Calculated properties

Crystal, Space group, Case, Theory, Remark, Result
amorphous phase of In-Ga-Zn-O with 1:1:2 cation stoichiometry, -, "Ga atom (with a share of the trapped electrons; neighbours O at 1.84, 1.90 and 2.03 Å; nearest metal Zn at 2.56 Å; 1.59 Å from the defect) at an O vacancy (charge 0; the missing O was bonded to 2 In, 1 Ga and 1 Zn; nearest metals Ga at 1.6 Å, In at 1.9 Å, Zn at 2.3 Å, In at 2.7 Å and Ga at 3.0 Å)", r2SCAN ΔSCF, not checked against measurements; a learned potential made the glass; includes a lasting rearrangement of the glass, ΔBE(Ga 2p) relative to the Ga mean in the defect-free film -0.50 eV
"tetragonal SrTiO3(001) (SrO termination), clean at the outset, after O→Cl exchange of 5.0 O per nm² with 2 Cl per O removed", -, "reaction O(surface) + Cl2(g) → 2 Cl(surface) + 1/2 O2(g), 1.21 nm² cell", r2SCAN+rVV10, "not checked against measurements; a rebuilt layer, which a real surface needn't reach", average reaction energy from zero to this coverage -1.96 eV
monoclinic ZrO2, P21/c, "Ru on Zr's site, charge +1, spin 3/2, about C1 symmetry, nucleus: O with 1 Ru at 2.04 Å and 3 Zr at 2.21 to 2.51 Å, 2.04 Å from the atom with the most spin", HSE06, -, smallest-magnitude principal value of the ¹⁷O hyperfine tensor 3.18 MHz; ¹⁷O principal hyperfine coupling constant (middle by magnitude) -5.92 MHz; largest-magnitude principal value of the ¹⁷O hyperfine tensor -8.36 MHz; core-polarization contribution to the ¹⁷O isotropic hyperfine coupling constant 4.08 MHz
cubic BN (F-43m) with C on 6.25% of the N sites (5.3×10²¹ cm⁻³), -, "periodic array of neutral dopants, at the undoped r2SCAN lattice, no spin-orbit coupling", LAK on r2SCAN geometries, not checked against measurements, "mean energy of the C p level in the valence band relative to the VBM -1.39 eV; bottom of the C p level in the valence band (above the valence band edge) -1.61 eV; upper edge of the C p states within the valence band, referred to the VBM -1.19 eV; C p-level occupancy in the valence band 100 %; share on C of the C p level in the valence band 29 %"